First-principles data

formula, system, functional, remark, result
the reaction CCHC* → CHC* + C* on Ru(0001) precovered with 3.9 CO per nm², 1.02 nm² cell, RPBE//rev-vdW-DF2, -, "reaction barrier measured from the adsorbed reactant 0.94 eV; ETS − E(separately adsorbed products) 1.01 eV; transition-state energy relative to that on the clean surface, both referenced to the gas phase 0.32 eV"
the reaction MoH2Cp2* → MoH2(cyclo[CCHCHCHCH])(Cp)* + H* on Mo(110) precovered with 1.7 (Cp) per nm², 1.75 nm² cell, r2SCAN+rVV10//rev-vdW-DF2, the same calculation in rev-vdW-DF2 missed its lab check on clean surfaces' barriers, reaction barrier measured from the adsorbed reactant 1.00 eV; energy of the activated complex relative to the reactant in the gas phase -3.61 eV